DFT results

MACE-MPA-0 (machine-learned potential) run on PdZn8 (I4/mmm) finished: Hill shear modulus = 23.10 GPa, Young's modulus E in the Hill approximation = 63.25 GPa, elastic stiffness constant C11 = 111.1 GPa, elastic stiffness constant C12 = 64.20 GPa, elastic stiffness constant C13 = 67.23 GPa, elastic stiffness constant C33 = 106.1 GPa
SevenNet-l3i5 (machine-learned potential) run on ordered In0.5Al0.5Te (I4/mcm) finished: Hill shear modulus = 7.41 GPa, Young's modulus E in the Hill approximation = 19.17 GPa, Poisson's ratio (Hill) = 0.293, isotropic aggregate VP = 2.236 km s⁻¹, polycrystalline transverse sound velocity = 1.209 km s⁻¹, Debye temperature (elastic) = 125.9 K
PET-MAD-S 1.6 (machine-learned potential) run on Sb4Y2Zn (P-4m2) finished: Hill shear modulus = 31.21 GPa, Young's modulus E in the Hill approximation = 79.62 GPa, elastic stiffness constant C11 = 114.8 GPa, elastic stiffness constant C12 = 52.25 GPa, elastic stiffness constant C13 = 42.49 GPa, elastic stiffness constant C33 = 61.41 GPa
DFT-PBEsol run on K2PdS2 (Cmc2_1) finished: Hill shear modulus = 14.40 GPa, Young's modulus E in the Hill approximation = 38.16 GPa, Poisson's ratio (Hill) = 0.325, isotropic aggregate VP = 4.045 km s⁻¹, polycrystalline transverse sound velocity = 2.059 km s⁻¹
DFT (LDA) run on Mg2NSc (R-3m), at the lattice parameters of Mg2InN finished: Hill shear modulus = 31.44 GPa, Young's modulus E in the Hill approximation = 82.84 GPa, elastic stiffness constant C11 = 169.9 GPa, elastic stiffness constant C12 = 43.82 GPa, elastic stiffness constant C13 = 35.35 GPa, elastic stiffness constant C33 = 122.1 GPa
rigid-ion Morse (force field) run on Al2O7Ti2 (C2/c) finished: Hill shear modulus = 50.61 GPa, Young's modulus E in the Hill approximation = 131.2 GPa, Poisson's ratio (Hill) = 0.296, isotropic aggregate VP = 7.296 km s⁻¹, polycrystalline transverse sound velocity = 3.927 km s⁻¹, Debye temperature (elastic) = 569.5 K
SevenNet-0 (machine-learned potential) run on Cr4N3 (I4/mmm) finished: Hill shear modulus = 73.52 GPa, Young's modulus E in the Hill approximation = 202.4 GPa, elastic stiffness constant C11 = 538.5 GPa, elastic stiffness constant C12 = 196.3 GPa, elastic stiffness constant C13 = 173.5 GPa, elastic stiffness constant C33 = 356.7 GPa
PET-OMat-S (machine-learned potential) run on KLuTe4 (P4/nbm) finished: Hill shear modulus = 15.11 GPa, Young's modulus E in the Hill approximation = 38.07 GPa, elastic stiffness constant C11 = 58.79 GPa, elastic stiffness constant C12 = 36.48 GPa, elastic stiffness constant C13 = 9.41 GPa, elastic stiffness constant C33 = 32.56 GPa
DFT-PBEsol run on Sr4Bi2O (I4mm) finished: Hill shear modulus = 25.17 GPa, Young's modulus E in the Hill approximation = 61.89 GPa, elastic stiffness constant C11 = 83.71 GPa, elastic stiffness constant C12 = 22.00 GPa, elastic stiffness constant C13 = 22.12 GPa
PET-OMat-S (machine-learned potential) run on Nb4Si3 (I4/mmm) finished: Hill shear modulus = 67.86 GPa, Young's modulus E in the Hill approximation = 179.7 GPa, elastic stiffness constant C11 = 243.6 GPa, elastic stiffness constant C12 = 117.4 GPa, elastic stiffness constant C13 = 120.7 GPa, elastic stiffness constant C33 = 345.0 GPa
DFT-r2SCAN run on NNp (P6_3mc) (remark: doubtful) finished: Hill shear modulus = 32.58 GPa, Young's modulus E in the Hill approximation = 89.47 GPa, Poisson's ratio (Hill) = 0.373, isotropic aggregate VP = 3.842 km s⁻¹, polycrystalline transverse sound velocity = 1.728 km s⁻¹, Debye temperature (elastic) = 217.1 K
MACE-MPA-0 (machine-learned potential) run on Li2MgS4Sn (I-42m) finished: Hill shear modulus = 18.51 GPa, Young's modulus E in the Hill approximation = 47.56 GPa, elastic stiffness constant C11 = 53.76 GPa, elastic stiffness constant C12 = 34.96 GPa, elastic stiffness constant C13 = 27.81 GPa, elastic stiffness constant C33 = 45.86 GPa